{"compound": "bare (111) face of copper", "system": "tetrakis(tert-butoxo)hafnium adsorbed on a full inhibitor layer of butylphosphonic acid (bound by BuPO3H2 → PC4H10O3* + ½ H2; 5.4 per nm²), 1.48 nm² supercell", "method": "optB88-vdW//r2SCAN+rVV10", "remark": "not checked against measurements", "molecular adsorption energy (negative if bound) [eV]": -0.92}
{"compound": "amorphous SiO2 with 4.1 OH/nm²", "system": "tetrakis(tert-butoxo)hafnium adsorbed on a full inhibitor layer of acetic acid (bound by AcOH + OH* → C2H3O2* + H2O; 3.4 per nm²), less one molecule per cell,, 1.45 nm² supercell", "method": "HSE06-D3(BJ)//r2SCAN+rVV10", "remark": "not checked against measurements; one patch of a glass that a learned potential made; the slab has a lower form", "molecular adsorption energy (negative if bound) [eV]": -1.09}
{"compound": "a-Si3N4 with 4.3 NH2/nm² and 4.3 NH/nm²", "system": "RuO4 adsorbed on a full inhibitor layer of pivalic acid (bound by tBuCOOH + NH2* → C5H9O2* + NH3; 3.4 per nm²), 1.16 nm² supercell", "method": "HSE06-D3(BJ)//r2SCAN+rVV10", "remark": "not checked against measurements; its electronic state is in doubt; one patch of a glass that a learned potential made; the slab has a lower form", "molecular adsorption energy (negative if bound) [eV]": -0.30}
{"compound": "bare Mo(110)", "system": "MoO2Cl2 adsorbed on a full inhibitor layer of phenol (bound by phenol → C6H5O* + ½ H2; 2.6 per nm²), 1.54 nm² cell", "method": "optB88-vdW//r2SCAN+rVV10", "remark": "not checked against measurements", "molecular adsorption energy (negative if bound) [eV]": -0.68}
{"compound": "clean Si(100)-p(2×2) with buckled dimers", "system": "PCl3 adsorbed, 1.18 nm² supercell", "method": "HSE06-D3(BJ)//r2SCAN+rVV10", "remark": "not checked against measurements", "molecular adsorption energy (negative if bound) [eV]": -1.28}
{"compound": "bare W(110)", "system": "phenylphosphonic acid adsorbed, 1.13 nm² cell", "method": "rev-vdW-DF2//r2SCAN+rVV10", "remark": "this method missed its lab check on desorption", "molecular adsorption energy (negative if bound) [eV]": -3.86}
{"compound": "amorphous TiO2 with 4.1 OH/nm²", "system": "trichloro(cyclopentadienyl)hafnium adsorbed, 1.46 nm² supercell", "method": "r2SCAN+rVV10", "remark": "not checked against measurements; one patch of a glass that a learned potential made", "molecular adsorption energy (negative if bound) [eV]": -1.82}
{"compound": "bare (0001) face of ruthenium", "system": "MoO2Cl2 adsorbed on a full inhibitor layer of acetylacetone (enol) (bound by Hacac → C5H7O2* + ½ H2; 2.5 per nm²), less one molecule per cell,, 1.57 nm² supercell", "method": "optB88-vdW//r2SCAN+rVV10", "remark": "not checked against measurements", "molecular adsorption energy (negative if bound) [eV]": -2.24}
{"compound": "amorphous Al2O3 with 7.2 OH per nm²", "system": "aniline adsorbed, 1.11 nm² cell", "method": "optB88-vdW//r2SCAN+rVV10", "remark": "not checked against measurements; one patch of a glass that a learned potential made; the slab has a lower form", "molecular adsorption energy (negative if bound) [eV]": -1.52}
{"compound": "amorphous HfO2 with 6.7 OH per nm²", "system": "methoxo(methyl)bis(methylcyclopentadienyl)hafnium adsorbed on a full inhibitor layer of aniline (bound by aniline + OH* → C6H6N* + H2O; 4.2 per nm²), 1.19 nm² cell", "method": "r2SCAN+rVV10", "remark": "not checked against measurements; one patch of a glass that a learned potential made", "molecular adsorption energy (negative if bound) [eV]": -0.81}
{"compound": "hydroxylated m-ZrO2(-111) with 4.5 × 10¹⁴ bridging OH/cm²", "system": "H2 adsorbed on a full inhibitor layer of acetylacetone (enol) (bound by Hacac + OH* → C5H7O2* + H2O; 3.0 per nm²), 1.33 nm² supercell", "method": "r2SCAN+rVV10", "remark": "this method missed its lab check on layers' densities and losses", "molecular adsorption energy (negative if bound) [eV]": -0.07}
{"compound": "Cu2O(100) with 5.6 bridging OH per nm² (a model of copper's native oxide)", "system": "bis(acetylacetonato)dicarbonylruthenium adsorbed, 1.43 nm² cell", "method": "optB88-vdW//r2SCAN+rVV10", "remark": "not checked against measurements", "molecular adsorption energy (negative if bound) [eV]": -1.15}
{"compound": "pristine (100) surface of TiN", "system": "pinacolborane adsorbed, 1.16 nm² supercell", "method": "optB88-vdW//r2SCAN+rVV10", "remark": "not checked against measurements", "molecular adsorption energy (negative if bound) [eV]": -1.59}
{"compound": "bare (111) face of platinum", "system": "MoO2Cl2 adsorbed, 1.07 nm² supercell", "method": "RPBE//r2SCAN+rVV10", "remark": "not checked against measurements; its electronic state is in doubt; the adsorbed molecule has a nearly broken bond", "molecular adsorption energy (negative if bound) [eV]": 0.47}